DFT results

β-Ga₂O₃(010) slab with a fluorinated surface holding 11.6 F per nm², reaction Ga* + 3 F* + 2 Al(CH3)3(g) → Ga vacancy + GaF(CH3)2(g) + 2 AlF(CH3)2(g) at a top Ga atom (originally bonded to 3 F and 2 O), cell area 1.37 nm²
functional: r2SCAN+rVV10
remark: this method missed its lab check on which materials etch; the surface is metastable, as it has a lower form
overall reaction energy, normalised to the number of atoms removed: 2.26 eV

fluorinated anatase TiO₂ (101) slab with 10.3 F atoms per square nanometre, reaction Ti* + 4 F* + 2 Sn(acac)2(g) → Ti vacancy + TiF2(acac)2(g) + 2 SnF(acac)(g) at a top Ti atom (originally bonded to 4 O and 2 F), cell area 1.16 nm²
functional: HSE06-D3(BJ)//r2SCAN+rVV10
remark: r2SCAN+rVV10 missed its lab check on which materials etch
overall reaction energy, normalised to the number of atoms removed: 3.13 eV

amorphous form of AlF₃, reaction Al* + 3 F* + Sn(acac)2(g) → Al vacancy + AlF2(acac)(g) + SnF(acac)(g) at a top Al atom (originally bonded to 5 F), cell area 1.39 nm²
functional: ωB97M-V//r2SCAN+rVV10
remark: r2SCAN+rVV10 missed its lab check on which materials etch; one site of one small amorphous model
overall reaction energy, normalised to the number of atoms removed: 2.84 eV

am-HfO₂ with 6.7 F per nm² of surface, reaction Hf* + 4 F* + HNMe2(g) → Hf vacancy + HfF3(NMe2)(g) + HF(g) at a top Hf atom (originally bonded to 5 F and 1 O), cell area 1.19 nm²
functional: r2SCAN+rVV10
remark: this method missed its lab check on which materials etch; one patch of a glass that a learned potential made; the surface is metastable, as it has a lower form
overall reaction energy, normalised to the number of atoms removed: 5.41 eV

bulk crystalline SnF₄ (space group I4/mmm), etch reaction SnF4(s) + Hhfac(g) → SnF3(hfac)(g) + HF(g)
functional: HSE06-D3(BJ)//r2SCAN+rVV10
remark: only r2SCAN+rVV10 has a lab check's verdict
overall reaction energy, normalised to the number of atoms removed: 1.58 eV

β-ZrF₄(100) with one additional formula unit of ZrF₄, reaction Zr* + 4 F* + SiCl4(g) → ZrF3Cl(g) + SiFCl3(g) at the added Zr atom (originally bonded to 6 F), cell area 1.54 nm²
functional: RPBE//r2SCAN+rVV10
remark: r2SCAN+rVV10 missed its lab check on which materials etch
overall reaction energy, normalised to the number of atoms removed: -0.43 eV

amorphous HfF4, reaction Hf* + 4 F* + 3 Hhfac(g) → Hf vacancy + HfF(hfac)3(g) + 3 HF(g) at a top Hf atom (originally bonded to 6 F), 1.39 nm² cell
functional: ωB97M-V//r2SCAN+rVV10
remark: r2SCAN+rVV10 missed its lab check on which materials etch; one site of one small amorphous model
overall reaction energy, normalised to the number of atoms removed: 2.29 eV

am-Al₂O₃ with 7.2 F per nm² of surface, reaction Al* + 3 F* + C2H6(g) → Al vacancy + AlF2(C2H5)(g) + HF(g) at a top Al atom (originally bonded to 2 O and 2 F), cell area 1.11 nm²
functional: RPBE//r2SCAN+rVV10
remark: r2SCAN+rVV10 missed its lab check on which materials etch; one patch of a glass that a learned potential made; the surface is metastable, as it has a lower form
overall reaction energy, normalised to the number of atoms removed: 3.50 eV

ZnF₂(110) plus one ZnF₂ unit, reaction Zn* + 2 F* + Hacac(g) → ZnF(acac)(g) + HF(g) at the added Zn atom (originally bonded to 5 F), cell area 1.65 nm²
functional: HSE06-D3(BJ)//r2SCAN+rVV10
remark: r2SCAN+rVV10 missed its lab check on which materials etch
overall reaction energy, normalised to the number of atoms removed: 1.60 eV

(101̄4) MgCl₂ surface, reaction Mg* + 2 Cl* + N2H4(g) → Mg vacancy + MgCl2(N2H4)(g) at a top Mg atom (originally bonded to 5 Cl), cell area 1.56 nm²
functional: r2SCAN+rVV10
remark: not checked against measurements
overall reaction energy, normalised to the number of atoms removed: 1.98 eV

bulk crystalline ScF₃ (space group Pm-3m), etch reaction ScF3(s) + CH4(g) → ScF2(CH3)(g) + HF(g)
functional: rev-vdW-DF2//r2SCAN+rVV10
remark: only r2SCAN+rVV10 has a lab check's verdict
overall reaction energy, normalised to the number of atoms removed: 5.89 eV

(0001) LaF₃ surface, reaction La* + 3 F* + 2 Si(CH3)3(OCH3)(g) → La vacancy + LaF(OCH3)2(g) + 2 SiF(CH3)3(g) at a top La atom (originally bonded to 9 F), cell area 1.33 nm²
functional: rev-vdW-DF2//r2SCAN+rVV10
remark: r2SCAN+rVV10 missed its lab check on which materials etch
overall reaction energy, normalised to the number of atoms removed: 5.55 eV

β-ZrF₄(100) slab, reaction Zr* + 4 F* + 4 Sn(acac)2(g) → Zr vacancy + Zr(acac)4(g) + 4 SnF(acac)(g) at a top Zr atom (originally bonded to 6 F), cell area 1.54 nm²
functional: ωB97M-V//r2SCAN+rVV10
remark: r2SCAN+rVV10 missed its lab check on which materials etch
overall reaction energy, normalised to the number of atoms removed: 2.63 eV

InF3(01-12), reaction In* + 3 F* + 3 CH4(g) → In vacancy + In(CH3)3(g) + 3 HF(g) at a top In atom (originally bonded to 6 F), 1.17 nm² cell
functional: HSE06-D3(BJ)//r2SCAN+rVV10
remark: r2SCAN+rVV10 missed its lab check on which materials etch
overall reaction energy, normalised to the number of atoms removed: 7.16 eV

fluorinated wurtzite ZnO(10-10), with 11.9 F per nm², reaction Zn* + 2 F* + CH3COOH(g) → Zn vacancy + ZnF(CH3COO)(g) + HF(g) at a top Zn atom (originally bonded to 4 F and 1 O), 1.34 nm² cell
functional: RPBE//r2SCAN+rVV10
remark: r2SCAN+rVV10 missed its lab check on which materials etch; the surface is metastable, as it has a lower form
overall reaction energy, normalised to the number of atoms removed: 1.36 eV

fivefold site of GaF₃(011̄2), reaction Ga* + 3 F* + Al(CH3)3(g) → Ga vacancy + GaF2(CH3)(g) + AlF(CH3)2(g) at a top Ga atom (originally bonded to 5 F), cell area 2.01 nm²
functional: ωB97M-V//r2SCAN+rVV10
remark: r2SCAN+rVV10 missed its lab check on which materials etch
overall reaction energy, normalised to the number of atoms removed: 2.91 eV

fluorinated (1̄11) facet of m-HfO₂ carrying 18.3 F per square nanometre, reaction Hf* + 4 F* + 3 SiBr4(g) → Hf vacancy + HfFBr3(g) + 3 SiFBr3(g) at a top Hf atom (originally bonded to already come out onto the surface, 6.3 Å from its site, and has 6 F), 1.31 nm² supercell with the surface rebuilt
functional: HSE06-D3(BJ)//r2SCAN+rVV10
remark: r2SCAN+rVV10 missed its lab check on which materials etch; the surface has many rebuilt forms, and lower ones may exist; the surface is metastable, as it has a lower form
overall reaction energy, normalised to the number of atoms removed: 1.75 eV

amorphous form of AlOF, reaction Al* + 3 F* + HCl(g) → Al vacancy + AlF2Cl(g) + HF(g) at a top Al atom (originally bonded to 4 F and 2 O), 1.39 nm² supercell with the surface rebuilt
functional: r2SCAN+rVV10
remark: this method missed its lab check on which materials etch; one site of one small amorphous model
overall reaction energy, normalised to the number of atoms removed: 5.80 eV

fluorinated Y₂O₃(111) surface of the bixbyite phase at a F coverage of 3.1 nm⁻², reaction Y* + 3 F* + 2 Sn(acac)2(g) → Y vacancy + YF(acac)2(g) + 2 SnF(acac)(g) at a top Y atom (originally bonded to 3 O and 3 F), cell area 1.94 nm²
functional: HSE06-D3(BJ)//r2SCAN+rVV10
remark: r2SCAN+rVV10 missed its lab check on which materials etch
overall reaction energy, normalised to the number of atoms removed: 6.82 eV

(101̄4) NiCl₂ surface, reaction Ni* + 2 Cl* + CNCH3(g) → Ni vacancy + NiCl2(CNCH3)(g) at a top Ni atom (originally bonded to 5 Cl), cell area 1.44 nm²
functional: ωB97M-V//r2SCAN+rVV10
remark: not checked against measurements; another spin state is close in energy
overall reaction energy, normalised to the number of atoms removed: 2.35 eV

bulk crystalline CoCl₂ (space group R-3m), etch reaction CoCl2(s) + HNMe2(g) → CoCl(NMe2)(g) + HCl(g)
functional: r2SCAN+rVV10
overall reaction energy, normalised to the number of atoms removed: 3.14 eV

bulk crystalline MgF₂ (space group P42/mnm), etch reaction MgF2(s) + HCOOH(g) → MgF(HCOO)(g) + HF(g)
functional: rev-vdW-DF2//r2SCAN+rVV10
remark: only r2SCAN+rVV10 has a lab check's verdict
overall reaction energy, normalised to the number of atoms removed: 3.45 eV

bulk crystalline MnCl₂ (space group R-3m), etch reaction MnCl2(s) + TMEDA(g) → MnCl2(TMEDA)(g) (TMEDA = tetramethylethylenediamine)
functional: HSE06-D3(BJ)//r2SCAN+rVV10
remark: only r2SCAN+rVV10 has a lab check's verdict
overall reaction energy, normalised to the number of atoms removed: 0.39 eV

Cu(111) with an adatom, reaction Cu* + 2 CH3COOH(g) → Cu(CH3COO)2(g) + H2(g) at the added Cu atom (originally bonded to 3 Cu), 1.37 nm² cell
functional: RPBE//r2SCAN+rVV10
remark: not checked against measurements
overall reaction energy, normalised to the number of atoms removed: 0.74 eV